tetragonal Br5Cl2Cs3Mg2 (I4/mmm)
functional: r²SCAN + spin-orbit coupling
valence spin splitting: 0.00 meV
valence spin splitting coefficient α: 0.00 eV Å
conduction spin splitting: 0.00 meV
conduction spin splitting coefficient α: 0.00 eV Å

tetragonal BiSn3Sr2Zn4 (P-4m2)
functional: r2SCAN meta-GGA
remark: metallic, and in good metals electrons carry most of the heat
bulk over shear modulus: 2.66
longitudinal sound speed: 3.39 km/s
transverse sound speed: 1.70 km/s
mean sound speed: 1.90 km/s
Debye temperature: 193 K
minimum lattice thermal conductivity: 0.44 W/(m K)